We ran HSE12s on Ta7Ir in Im-3m (remark: without LO-TO splitting) and found that its top optical phonon is 194 cm-1.
We ran GGA-PBEsol on Mn2CoZnC in P4/mmm (remark: without LO-TO splitting) and found that its top optical phonon is 718 cm-1.
When C20H14N2O8 in P-1 (at 8 GPa) is calculated with r2SCAN+D3(BJ) (remark: without LO-TO splitting), the top optical phonon is 3296 cm-1.
We ran SevenNet-l3i5 (machine-learned potential) on LaY2Co4Sn2 in C2/m (remark: without LO-TO splitting) and found that its top optical phonon is 242 cm-1.
When RbNaIrF6 in P312 is calculated with r²SCAN (remark: without LO-TO splitting), the top optical phonon is 601 cm-1.
When SrMnWO6 in P312 is calculated with SevenNet-l3i5 (machine-learned potential) (remark: without LO-TO splitting), the top optical phonon is 738 cm-1.
When Co2PtPd in Pmmm is calculated with LDA (remark: without LO-TO splitting), the top optical phonon is 242 cm-1.
We ran LDA on InLiO2 in P63/mmc (remark: without LO-TO splitting) and found that its top optical phonon is 934 cm-1.
We ran GGA-PBEsol on CsRuO3 in P21/c (remark: not the ground state; without LO-TO splitting) and found that its top optical phonon is 859 cm-1.
When W2TiS6 in P-6m2 is calculated with GFN1-xTB (tight binding) (remark: doubtful: it relaxed to a cell whose proportions differ from the given one's by over 8%; without LO-TO splitting), the top optical phonon is 444 cm-1.
We ran GGA-PBEsol on tetragonal PtS (-1.5% (001) biaxial strain) (remark: without LO-TO splitting) and found that its top optical phonon is 480 cm-1.
We ran PET-OMat-S (machine-learned potential) on Ag2TiS3 in Cc (remark: without LO-TO splitting) and found that its top optical phonon is 425 cm-1.
When MnNi2Bi3S6 in C2/m is calculated with MACE-MPA-0 (machine-learned potential) (remark: without LO-TO splitting), the top optical phonon is 265 cm-1.
We ran GGA-PBEsol on Ti5Ir3 in Im-3m (remark: without LO-TO splitting) and found that its top optical phonon is 305 cm-1.
We ran PET-MAD-S 1.6 (machine-learned potential) on SnGe3Pb10 in R3m (remark: without LO-TO splitting) and found that its top optical phonon is 190 cm-1.
We ran GGA-PBEsol on BaMg2Si2O7 in C2/c (-1% uniaxial strain along [100]) (remark: without LO-TO splitting) and found that its top optical phonon is 1014 cm-1.